r2SCAN on r2SCAN+rVV10 geometries run on amorphous SiO2 with 4.1 OH per nm², surface O atom (bonded to Si, and to Mg of the adsorbate; accepting an H bond from O; 0.2 Å below the adsorbate-free surface's top heavy atom) beside the adsorbed product of the step O-H* + O-Mg(C5H5)* → (O)2Mg* + CpH (earlier: MgCp2 binds at O-H and loses Cp as CpH), coverage 0.69 per nm² (remark: one small patch, and a learned potential made the glass; the surface is metastable, as it has a lower form; the product may have lower forms) finished: ground-state Bader charge of O = -1.59 e, Bader charge of O with the core hole (hole charge included) = -0.87 e
r2SCAN meta-GGA run on indium gallium zinc oxide (InGaZnO₄) [#10], interstitial O next to substitutional Al on the Ga site, Ga and Zn ordered in rows, charge +2, atom: O with 2 O at 1.45 to 1.48 Å and 1 In at 2.31 Å, part of the defect finished: ground-state Bader charge of O = -0.17 e